Simulation summary

Q: What does r2SCAN+rVV10 give for CaAg6Cl8 (space group P-3, No. 147)?
A: The conduction-band effective mass is 0.34 m0.

Task: estimate the r2SCAN+rVV10 result for AgScTe3 (space group P21/m, No. 11).
Answer: volume-normalised absorption cross-section of a small spherical particle in water over 400–700 nm 8.9 μm²/μm³ and volume-normalised absorption cross-section of a small spherical particle in water over 700–1350 nm 2.3 μm²/μm³

Q: What does r2SCAN+rVV10 give for Ba3Sn4P6 (space group P21/m, No. 11)?
A: The occupied P 3p band center relative to the valence band maximum is -2.09 eV.

Q: What does r2SCAN give for Ca6Zn5Ga (space group Cmmm, No. 65)?
A: The ρλ along the worst axis is 14.5 ×10⁻¹⁶ Ω m².

Q: What does r2SCAN+rVV10 give for Cs4Y3USe8 (space group R-3m)?
A: The magnetization is 0.067 T.

Task: estimate the r2SCAN result for La3Ru8P8 (space group P4/mmm).
Answer: ρλ along the worst axis 37.2 ×10⁻¹⁶ Ω m²

Q: What does r2SCAN give for Y5AgAu4 (space group P4/mmm, No. 123)?
A: The G-modulus is 33.6 GPa, the Young's modulus is 89.6 GPa, the Poisson's ratio σ is 0.33, the theoretical density is 9.59 g/cm^3, the K is 89.4 GPa and the elastic anisotropy (universal index) is 0.01.

Task: estimate the r2SCAN + SOC result for K6Be8O11 (space group P-1, No. 2).
Answer: spin splitting ΔE_VB 0.00 meV, spin-splitting parameter α of the valence band 0.00 eV Å, magnitude of the conduction-band spin splitting 0.00 meV and conduction band spin splitting parameter α_c 0.00 eV Å

Q: What does r2SCAN give for KPaUO6 (space group Imma, No. 74)?
A: The mean K Bader volume is 25.0 Å3, the mean Pa Bader volume is 15.9 Å3, the mean U Bader volume is 14.3 Å3 and the mean O Bader volume is 18.1 Å3.

Q: What does r2SCAN give for Zr5Ge4 (space group P63/mcm, No. 193)?
A: The occupation n_4d per Zr atom is 3.1, the occupied Zr 4d band center relative to the Fermi level is -1.92 eV, the occupation n_4s per Ge atom is 1.3, the occupied Ge 4s band center relative to the Fermi level is -8.73 eV, the occupation n_4p per Ge atom is 3.0 and the occupied Ge 4p band center relative to the Fermi level is -2.71 eV.

Task: estimate the r2SCAN result for RuAsP (space group P2/m).
Answer: formation energy -0.53 eV/atom

Q: What does r2SCAN give for Ir5PtAl6 (space group Cmmm, No. 65)?
A: The real part of the dielectric constant at a wavelength of 633 nm is -2.0 and the imaginary part of the dielectric function at 633 nm is 12.